DFT results

Q: What does r²SCAN give for tetragonal Ag₃PdTi₄ in P4/mmm?
A: The volume is 16.4 Å³/atom.

Task: estimate the HSE06 result for tetragonal InIr₂Sc in P4/mmm.
Answer: density of states within about 0.2 eV of the Fermi level 0.136 states/eV per atom

Task: estimate the PBEsol result for tetragonal FePrSi in P4/nmm.
Answer: energy of formation -0.65 eV/atom

Task: estimate the r²SCAN result for hexagonal Cr₃N in P6̄m2 (on the lattice of Co3N).
Answer: lowest optical phonon at the zone centre (negative if imaginary) -121.1 cm⁻¹

Q: What does r²SCAN give for tetragonal SnPtRhSc in I4̄m2?
A: The density is 11.37 g/cm³, the mean distance to the nearest neighbour is 2.836 Å, the lattice constant a is 4.217 Å, the lattice constant c is 7.587 Å and the mean distance from the Rh site to its 12 nearest neighbours is 2.885 Å.

Task: estimate the LDA result for monoclinic SnInCu₁₀ in C2/m.
Answer: density of states within about 0.4 eV of the Fermi level 0.282 states/eV per atom

Task: estimate the r2SCAN+D3(BJ)-ATM result for KLiSn2Br6 in R3 (remark: without LO-TO splitting).
Answer: top optical phonon 189 cm-1

Q: What does LDA give for monoclinic ThAgLiRb₂O₄ in Cm (remark: doubtful: the cell and its end members may not have kept one structure)?
A: The energy of mixing from Rb2Li2ThO4 and Rb2Ag2ThO4 in the C2/m structure is 14.39 meV/atom.

Task: estimate the SOGGA11 result for β-HfBaP₂O₈ (remark: doubtful).
Answer: hole mass (harmonic mean over directions) 2.760 m_e

Task: estimate the HSE06 result for orthorhombic Cd₂Be₂STe₃ in Pmm2.
Answer: calculated band gap 1.93 eV

Task: estimate the HSE06 result for orthorhombic ZnGeP₂ (zinc germanium diphosphide) in Pna2₁.
Answer: calculated smallest direct gap 2.001 eV
Experiment gives ZnGeP2 (chalcopyrite, I-42d) a smallest direct gap of 2.37 eV (298 K).

Task: estimate the HISS result for VMoN in P31m.
Answer: calculated band gap 0.00 eV

Task: estimate the PBEsol result for orthorhombic RhPtMo₂ in Cmmm (remark: without LO-TO splitting).
Answer: top optical phonon 229 cm-1

Q: What does HSE06 give for MnAl4 in Im-3m (on the lattice of MnGa4)?
A: The density of states within about 0.4 eV of the Fermi level is 0.230 states/eV per atom, the highest zone-centre vibration of the computed cell is 425.6 cm⁻¹ and the largest spin moment on one atom is 2.790 μB.

Task: estimate the r²SCAN result for tetragonal SnTi₂Mg in P4/mmm.
Answer: energy of formation -0.21 eV/atom

Q: What does HSE06 give for Hf2V3Co in R-3m?
A: The energy of formation is -0.06 eV/atom.

Q: What does PET-OMAD-S (machine-learned potential) give for cubic Zn₇MgGe₄ in P4̄3m (remark: doubtful: the cell and its end members may not have kept one structure)?
A: The energy of mixing from Mg2Ge and Zn2Ge in the Fm-3m structure is 0.022 meV/atom.

Task: estimate the PBEsol result for monoclinic Lu₂YK₃Te₆ in C2/m.
Answer: static permittivity 13.3

Q: What does BLYP give for tetragonal Rb₂AsBr₅ in I4mm?
A: The hole mass (harmonic mean over directions) is 3.219 m_e, the shear modulus (Hill average) is 3.54 GPa, the Young's modulus (Hill average) is 9.05 GPa, the elastic constant C11 is 12.22 GPa, the elastic constant C12 is 4.16 GPa and the elastic constant C13 is 4.39 GPa.

Task: estimate the DD-RSH-CAM result for GaAsS4 in I-4 (on the lattice of InAsS4).
Answer: calculated smallest direct gap 3.963 eV

Q: What does PBEsol give for tetragonal Cd₂KRbAs₂ in P4mm (remark: without LO-TO splitting)?
A: The top optical phonon is 173 cm-1.

Q: What does HSE12s give for trigonal PbV₂O₆ (lead(II) metavanadate) in P3̄1m (remark: doubtful)?
A: The mean electron mass is 1.78 m_e.

Q: What does PBEsol give for tetragonal Bi₂Zn₄IBr in I4̄?
A: The lowest optical phonon at the zone centre (negative if imaginary) is 26.73 cm⁻¹.

Task: estimate the r²SCAN result for MgMn2O3 in C2/m.
Answer: energy of formation -2.23 eV/atom

Task: estimate the PBEsol result for tetragonal LiKO in I4/mmm.
Answer: calculated band gap 1.60 eV

Task: estimate the vdW-DF2 result for tetragonal CdSrF₄ in I4₁/a (remark: doubtful).
Answer: hole mass (harmonic mean over directions) 4.580 m_e

Q: What does r2SCAN+rVV10 give for trigonal Zr₃STe₅ in P3m1?
A: The volume is 29.6 Å³/atom.

Q: What does HSE06 give for tetragonal AgTi₂ in I4/mmm (+2% uniaxial strain along [100])?
A: The volume is 17.2 Å³/atom.

Task: estimate the PET-MAD-S 1.6 (machine-learned potential) result for orthorhombic Al₃InP₂As₂ in Cmm2.
Answer: mean lattice thermal conductivity at 300 K 25.95 W/(m K) and mean lattice thermal conductivity at 300 K with a single isotope of each element 26.01 W/(m K)

Q: What does r2SCAN+SOC give for tetragonal Cu₃AsS₄?
A: The density of states within about 0.2 eV of the Fermi level is 0.077 states/eV per atom.

Task: estimate the HSE06 result for Ta3TiW2C3 in P3m1.
Answer: energy of formation -0.53 eV/atom

Q: What does PBEsol give for tetragonal Al₆PAs₃Sb₂ in P4̄m2?
A: The mean electron mass is 0.19 m_e.